KLaBiTaO6 (P4mm) by DFT (PBE) -> mean atomic volume 16.6 Å^3/atom